According to r2SCAN, the Pt3Cu(11-20) surface (R-3m) (6.8 Å thick film) has a D(E) averaged from about 0.2 eV below to about 0.2 eV above E_F of 1.231 states/eV per atom.
According to HSEsol, TiMo7N8 (P-6m2) has a D(E) averaged from about 0.4 eV below to about 0.4 eV above E_F of 0.319 states/eV per atom.
At the vdW-DF level, an isolated sheet of NbMo2Se4Te2 (Cm) (thickness of 2 layers) shows a D(E) averaged from about 0.2 eV below to about 0.2 eV above E_F of 0.619 states/eV per atom.
At the HSE06 level, the SrMgSn(010) surface (Pnma) (7.3 Å thick film) shows a theoretical band-gap energy of 0.22 eV.
According to HSE06, a substitutional Ti impurity at the vanadium site in V2CdCl6 (C2/m) (1 out of 6) (remark: not the ground state) has a theoretical maximum bandgap in the neighbourhood of the Fermi energy of 2.412 eV, a theoretical ε(lowest unoccupied) − ε(highest occupied) of 2.412 eV, a net spin magnetisation per cell of 17 μ_B and a largest atomic spin magnetic moment of 2.645 μ_B.
At the LDA level, Sc2BiSbTe6 (Cm) shows a CBM effective mass of 0.49 m0.
At the MS-PBEl level, RuCo2Ni3Al6 (P2/m) shows a D(E) averaged from about 0.4 eV below to about 0.4 eV above E_F of 0.346 states/eV per atom, a spin polarization near the Fermi level of 20.07 % and a largest atomic spin magnetic moment of 0.500 μ_B.
At the HSE06 level, a neutral missing Au atom in HfAuAl (F-43m) (48-atom simulation cell) shows a theoretical maximum bandgap in the neighbourhood of the Fermi energy of 0.445 eV and a theoretical ε(lowest unoccupied) − ε(highest occupied) of 0.000 eV.
At the HSE06 level, the In3AsS3(010) surface (Cm) (8.1 Å thick film) shows a conduction band minimum below the vacuum level of 4.16 eV.
At the HSE06 level, Cd5HgS3Se3 (Cm) shows a theoretical band-gap energy of 1.46 eV.
At the HSE06 level, a neutral missing Pd atom in CaPdRhGe2 (I-4m2) (25-atom simulation cell) shows a D(E) averaged from about 0.4 eV below to about 0.4 eV above E_F of 0.368 states/eV per atom.
According to LDA, TiVGe (Pnma) (remark: doubtful: it includes the strain energy of another functional's geometry) has an E_form of -0.60 eV per atom.
According to PET-OMAD-S+D3(BJ) (machine-learned potential), an isolated sheet of Y2CI2 (R-3m) (thickness of 2 layers) has a cleavage energy E_cl of 0.53 J m⁻².
At the r2SCAN+D3(BJ)-ATM level, an isolated sheet of TiSn2TaS8 (P2/m) (thickness 1 layer) shows an E_form of -0.90 eV per atom.
At the SevenNet-l3i5 (machine-learned potential) level, LaZnSi (P63/mmc) shows an E_form of -0.66 eV per atom.
According to HSE06+D3, a sheet of NaCN4H3O (Pmma) (2 layers) has a cleavage energy E_cl of 0.91 J m⁻².